DFT results

Al2GaPSb2 [No. 156] was studied in PBEsol, where its Hill shear modulus equals 33.23 GPa, its Young's modulus (Voigt–Reuss–Hill average) equals 84.28 GPa, its second-order elastic constant C11 equals 109.6 GPa, its second-order elastic constant C12 equals 38.32 GPa, its second-order elastic constant C13 equals 32.20 GPa and its second-order elastic constant C33 equals 120.2 GPa.
Within PET-MAD-S 1.6 (machine-learned potential), LiNaRb2Se2 [No. 115] is found to have a mean atomic volume of 28.9 Å^3/atom.
Sc4Se3STe2 [No. 5] was studied in HSE03+SOC, where its mean atomic volume equals 26.5 Å^3/atom.
Ac4N2Se3 [No. 12] was studied in HSE06 (remark: doubtful: it relaxed to a cell whose proportions differ from the given one's by over 8%; without LO-TO splitting), where its highest optical phonon frequency at Γ equals 535 cm^-1.
SnTaTi2 [No. 63] was studied in AM05, where its electronic DOS in a window of about ±0.2 eV centered on the Fermi energy equals 0.856 states/eV per atom.
GaIn3Sb4 [No. 115] was studied in PET-OMat-S (machine-learned potential), where its bulk elastic modulus equals 38 GPa.
FeCr2 [No. 164] (at p = 2.5 GPa) was studied in r2SCAN (remark: doubtful; without LO-TO splitting), where its highest optical phonon frequency at Γ equals 294 cm^-1.
Cs5HBr3F [Cm] was studied in r2SCAN, where its softest optical mode frequency at q = 0 (negative if unstable) equals 23.45 cm^-1, its ⟨ε∞⟩ equals 2.513 and its long-wavelength index of refraction (isotropic average) equals 1.585.
Al5InP6 [No. 21] was studied in GFN1-xTB (tight binding), where its softest optical mode frequency at q = 0 (negative if unstable) equals 77.80 cm^-1.
Mg5AsP7 [No. 8] was studied in r2SCAN (remark: doubtful), where its ⟨ε∞⟩ equals 10.75 and its long-wavelength index of refraction (isotropic average) equals 3.278.
Within MACE-MPA-0 (machine-learned potential), CuIn3N2S2 [P-4m2] is found to have a mean atomic volume of 18.8 Å^3/atom.
In2MgSe4 [No. 121] (+0.8% (110) biaxial strain) was studied in HISS, where its mean atomic volume equals 28.7 Å^3/atom.
Within PET-OMat-S (machine-learned potential), ZnHgTe2 [No. 115] is found to have a mean atomic volume of 33.1 Å^3/atom.
Within LDA, Pt3Se2 [No. 155] is found to have a calculated energy gap of 0.00 eV.
Within WC, half-Heusler PtTiGe [No. 216] (uniaxial strain ε = +0.75% along [110]) is found to have a strain energy of 0.450 meV atom⁻¹ and a uniaxial stress (tension positive) of 1.331 GPa.
Within r2SCAN, SnZn2GeN4 [No. 82] (uniaxial strain ε = -0.5% along [001]) is found to have a mean strain normal to the load axis of 0.191 %.
TiTaMnNi [F-43m] (+0.5% biaxial strain in the (001) plane) was studied in PBEsol (remark: without LO-TO splitting), where its highest optical phonon frequency at Γ equals 261 cm^-1.
SnNbSc [No. 129] was studied in HSE06, where its softest optical mode frequency at q = 0 (negative if unstable) equals 82.47 cm^-1.
Na2KRbS2 [No. 99] was studied in r2SCAN, where its mean atomic volume equals 26.9 Å^3/atom.
TiHfSSe3 [P3m1] (at 0.5 GPa) was studied in HSE06 (remark: doubtful), where its calculated minimum direct energy gap equals 0.747 eV.
Within mTASK, PdF4 [No. 43] is found to have a calculated minimum direct energy gap of 1.613 eV.
Within LDA, HfTeH2 [R3m] is found to have a heat of formation of -0.69 eV/atom.
GaAu2Y3 [No. 123] was studied in BLYP, where its calculated energy gap equals 0.00 eV.
Within MACE-MPA-0 (machine-learned potential), Ag2GeTe3 [No. 36] is found to have a Hill shear modulus of 9.13 GPa, a Young's modulus (Voigt–Reuss–Hill average) of 25.09 GPa, a Γ-point frequency of the computational cell's topmost phonon branch of 193.4 cm^-1, a Poisson's ratio (Hill) of 0.375, a longitudinal wave speed cL in a polycrystal of 2.820 km s⁻¹ and an isotropic aggregate VS of 1.263 km s⁻¹.
LaAlSe2 [Pmn21] was studied in AM05, where its heat of formation equals -1.32 eV/atom.
Within r²SCAN+rVV10, V2Mo3 [Fmmm] is found to have an electronic DOS in a window of about ±0.4 eV centered on the Fermi energy of 0.623 states/eV per atom.
Within PBEsol, CuNa2RbO2 [No. 139] (lattice parameters set to CsNa2CuO2 values) (remark: without LO-TO splitting) is found to have a highest optical phonon frequency at Γ of 606 cm^-1.
Within MGGAC, CoIrRuNb [No. 47] (at p = 3 GPa) is found to have an electronic DOS in a window of about ±0.2 eV centered on the Fermi energy of 0.707 states/eV per atom and a ⟨vF⟩ of 4.499 10⁵ m/s.
InYNa2O4 [No. 10] was studied in vdW-DF2, where its Hill shear modulus equals 49.98 GPa, its Young's modulus (Voigt–Reuss–Hill average) equals 124.6 GPa, its Poisson's ratio (Hill) equals 0.246, its longitudinal wave speed cL in a polycrystal equals 5.647 km s⁻¹ and its isotropic aggregate VS equals 3.276 km s⁻¹.
Within rVV10, Mo2TiWS8 [No. 187] is found to have a calculated energy gap of 0.00 eV.
OF2 [No. 141] (at p = 0.5 GPa) was studied in HSE06+D3, where its a equals 7.124 Å, its cell length c equals 7.571 Å, its D_calc equals 1.867 g cm⁻³, its mean distance to the closest neighbouring atom equals 1.392 Å, its smallest first-neighbour distance of fluorine equals 1.392 Å and its longest F bond length in the first coordination shell equals 1.392 Å.
Within HISS, WTi5 [No. 123] is found to have an electronic DOS in a window of about ±0.2 eV centered on the Fermi energy of 1.169 states/eV per atom.